Simulation summary

We ran PBEsol on a neutral O-site vacancy (V_O) (2-fold site) in CaIrO3-type magnesium metagermanate (30-site supercell) and found that its maximum host-atom displacement Δr_max is 0.249 Å.
When a (11-20) slab of α-germanium telluride (R3m) (4.2 Å thin film) is calculated with PBE, the ionization potential (IP) is 4.60 eV.
We ran HSE06 on ScSnGeSbSe2S3 (P3m1) and found that its computed bandgap is 0.91 eV.
We ran PBE on K2Pb2Si2O7 (P-3) and found that its computed bandgap is 3.15 eV.
When a neutral Se interstitial in ZrSe3 (P21/m) (32-atom cell) is calculated with PBE+D3(BJ), the maximum host-atom displacement Δr_max is 0.883 Å.
We ran PBE on a (010) slab of CoPtNi (Imm2) (9.1 Å thin film) and found that its density of states N(E) averaged over approximately E_F ± 0.2 eV is 1.297 states/eV per atom, its spin polarization near E_F is -70.00 % and its largest atomic spin magnetic moment is 2.050 Bohr magnetons.
When the (110) surface of Sc2InN3 (I4/mmm) (9.1 Å film) is calculated with PBEsol, the electron affinity is 2.95 eV.
When a neutral La-site vacancy (V_La) in LaPdGa3 (I-4m2) (25-site supercell) is calculated with LDA, the density of states N(E) averaged over approximately E_F ± 0.4 eV is 0.482 states/eV per atom.
When a neutral Ti-on-Zr antisite in ZrTiO4 (I-4m2) (30-atom cell, from the pure elements) is calculated with PBE (remark: doubtful), the E_f is 1.10 eV.
When FeTi2O4 (Fd-3m) is calculated with PBEsol, the mean atomic volume is 10.6 Å³ per atom.
When Mn2CoGaN (P4/mmm) is calculated with LDA (VWN), the density of states N(E) averaged over approximately E_F ± 0.4 eV is 0.927 states/eV per atom, the spin polarization near E_F is -2.94 % and the largest atomic spin magnetic moment is 1.248 Bohr magnetons.
When NiCu4 (R-3m) is calculated with MACE-MPA-0 (machine-learned potential), the mean atomic volume is 11.8 Å³ per atom.
When a (100) slab of copper metavanadate (P-1) (13.8 Å thin film) is calculated with PBEsol, the largest atomic spin magnetic moment is 0.548 Bohr magnetons.
We ran HSE06 on a sheet of GeC (P63/mmc) (2 layers) and found that its computed bandgap is 1.82 eV.
We ran PBE on a (110) slab of AgCuIn6 (C2/m) (11.7 Å thin film) and found that its workfunction is 3.85 eV.
We ran rev-vdW-DF2 on a neutral B interstitial in Pd6AlBBi (P-6) (27-atom cell, from the pure elements) (remark: doubtful: it includes the strain energy of another functional's geometry) and found that its E_f is 0.50 eV.
We ran PBEsol on a (11-20) slab of PdAu (R-3m) (4.2 Å thin film) and found that its surface energy γ is 1.67 J/m².
We ran PBEsol on a Si dopant on a N site (Si_N) (next to 1 B) in Ca3BN3 (P4/mmm) (1 of 12 replaced) (remark: doubtful) and found that its net μ_spin per cell is 0.249 Bohr magnetons and its largest atomic spin magnetic moment is 0.018 Bohr magnetons.
We ran MACE-MPA-0 (machine-learned potential) on In2AlGaO6 (R3) and found that its mean atomic volume is 11.2 Å³ per atom.
We ran PBE on a neutral Si-on-Ti antisite defect (Si_Ti) in TiSi2O6 (C2) (pure-element reservoirs, 36-atom supercell) and found that its E_f is 0.93 eV.
When a sheet of InGaSeTe (R3m) (2 layers) is calculated with HSE06@PBE, the computed lowest direct bandgap is 1.747 eV.
We ran PBEsol on a Mg dopant on a Pb site (Mg_Pb) in Ga4PbSi (R3m) (1 of 4 replaced) and found that its ΔE_sub is -0.29 eV.
When the (110) surface of TeSe (P4/mmm) (17.2 Å film) is calculated with PW91 (remark: doubtful: it includes the strain energy of another functional's geometry), the surface energy γ is 0.13 J/m².
We ran AM05 on RuCo2Ni2 (R-3m) and found that its density of states N(E) averaged over approximately E_F ± 0.4 eV is 1.371 states/eV per atom, its spin polarization near E_F is -35.21 % and its largest atomic spin magnetic moment is 1.660 Bohr magnetons.
We ran r2SCAN on a (001) slab of ZrTi4N5 (Immm) (7.6 Å thin film) (remark: doubtful: it includes the strain energy of another functional's geometry) and found that its surface energy γ is 2.90 J/m².
We ran PBE+D3(BJ) on a two-dimensional crystal of TiSn2S6 (C2/m) (2 layers thick) and found that its average nearest-neighbour interatomic distance is 2.499 Å, its thickness excluding van der Waals radii is 8.823 Å and its average layer spacing d_avg is 5.752 Å.
When a Li dopant on a Mg site (Li_Mg) in Mg3NH3 (Pm-3m) (1 of 12 replaced) is calculated with PBE (remark: doubtful), the net μ_spin per cell is 0.487 Bohr magnetons and the largest atomic spin magnetic moment is 0.110 Bohr magnetons.
When a neutral Sb-on-In antisite defect (Sb_In) (next to 1 As and 3 Sb) in In2Ga3As3Sb2 (Cm) (30-site supercell) is calculated with WC (remark: doubtful), the net μ_spin per cell is 0.363 Bohr magnetons and the largest atomic spin magnetic moment is 0.113 Bohr magnetons.
We ran PBEsol on a Zn dopant on a Ga site (Zn_Ga) (next to 4 As) in Ga2AlNAs2 (Imm2) (1 of 10 replaced) and found that its ΔE_sub is 0.56 eV.
When a neutral Ga-on-Al antisite defect (Ga_Al) (site 3 of 5) in GaAl5N6 (Cm) (36-site supercell) is calculated with HSE06@PBE, the computed widest gap in the density of states around E_F is 4.805 eV and the computed E_LUMO − E_HOMO is 4.805 eV.
When a neutral Ir-site vacancy (V_Ir) in rutile-type iridium oxide (24-site supercell) is calculated with PBEsol, the mean outward relaxation of the nearest neighbours around the defect is 0.093 Å and the maximum host-atom displacement Δr_max is 0.131 Å.
When the (11-20) surface of ScCdInO4 (R3m) (3.5 Å film) is calculated with PBE, the electron affinity is 4.16 eV.